Calculated properties

reactant complex of the gas-phase reaction Si(CH3)3(N(CH3)2) + cyclo[OSiH2OSiH2OSiH2OSiH2] → Si(CH3)3(OSiH2OSiH2OSiH2OSiH2N(CH3)2), singlet; second reactant: a molecular model of a siloxane ring of four Si; surface modeled: silica / PBE0-D3(BJ)//ωB97X-D3(BJ) (remark: not checked against measurements) / enthalpy at 298 K relative to the separated reactants -20.0 kJ/mol
amorphous HfO2 with 6.7 OH per nm², reaction O-H* + HfCp2Me2 → O-Hf(C5H5)Me2* + CpH (HfCp2Me2 = bis(cyclopentadienyl)dimethylhafnium) at a full inhibitor layer of trimethoxy(propyl)silane (bound by Si(nPr)(OMe)3 + H* → SiC5H13O2* + CH4O; 2.5 per nm²), less one molecule per cell,, 1.19 nm² cell, gas at 10 Pa / transition-state theory on rev-vdW-DF2//r²SCAN+rVV10 (remark: not checked against measurements; from a constrained structure, not a true saddle; one patch of a glass that a learned potential made; with estimated vibrations) / log10 of the rate constant of the reaction from the adsorbed state in s⁻¹ (250 °C) -15.6
Hf monomer on Cu(100) / transition-state theory on r²SCAN+rVV10 (remark: this method missed its lab check on barriers; the prefactor is assumed, and may be tenfold off) / rate per path of exchange with a surface atom (25 °C) 0.93 s⁻¹ / rate per path of exchange with a surface atom (100 °C) 270 s⁻¹ / rate per path of exchange with a surface atom (250 °C) 180000 s⁻¹ / rate per path of exchange with a surface atom (400 °C) 6.5e+06 s⁻¹
SiBr₂I_ads → SiBr₂_ads + I_ads on silicon-terminated tetragonal WSi₂(112) / rev-vdW-DF2 (remark: this method missed its lab check) / activation barrier from the adsorbed reactant 0.07 eV
amorphous InGaZnO4 of low density (5.53 g/cm³), In atom (neighbours O at 2.06, 2.08, 2.12, 2.21, 2.34 and 2.44 Å; nearest metal Ga at 3.06 Å; 2.89 Å from the defect) at interstitial H (charge 0; as H on metal; nearest metals Zn at 1.8 Å, In at 2.4 Å, Zn at 2.5 Å, In at 2.9 Å and Ga at 3.2 Å) / HSE06 on r²SCAN geometries (remark: a learned potential made the glass; this method's Ga and In couplings were 30 to 70% too small in two measured radicals; the isotropic part lacks core polarization; this form is never the stable one in HSE06) / isotropic ¹¹⁵In hyperfine coupling -25.2 MHz / principal ¹¹⁵In hyperfine value (smallest in size) -24.5 MHz / principal ¹¹⁵In hyperfine value (middle in size) -24.8 MHz / principal ¹¹⁵In hyperfine value (largest in size) -26.3 MHz
SiCl₄ adsorbed at the bare (010) face of β-Ga₂O₃, associative (non-dissociative) adsorption at 0.73 nm⁻² / RPA+rSE@PBEsol//r²SCAN+rVV10 (remark: not checked against measurements; the surface is metastable, as it has a lower form; at best metastable, as a reacted form is lower in r2SCAN+rVV10) / adsorption energy (negative if bound) -2.07 eV
gas-phase reaction Ir(Me-amd)(C2H4)2 + NH3 → Ir(NH2)(C2H4)2 + HMe-amd, Me-amd: N,N'-dimethylacetamidinato / transition-state theory on PBE0-D3(BJ) (remark: not checked against measurements; the saddle lies below the separated products; the reactants first form a complex; the barrier from the reactants' complex may be much higher) / log10 of the rate per molecule in s⁻¹ under 100 Pa of the co-reactant (200 °C) -6.2 / log10 of the rate per molecule in s⁻¹ under 100 Pa of the co-reactant (300 °C) -3.6 / log10 of the rate per molecule in s⁻¹ under 100 Pa of the co-reactant (400 °C) -1.7
surface reaction H₂(ads) + F(ads) → HF(ads) + H(ads) on Mo(110) bearing 7.1 preadsorbed F per nm², periodic surface cell of 1.12 square nanometres / r²SCAN+rVV10//rev-vdW-DF2 (remark: the same calculation in rev-vdW-DF2 missed its lab check on clean surfaces' barriers; the layer rearranges into a higher form than its reference, and a lower one may exist) / activation barrier from the separately adsorbed reactants 0.86 eV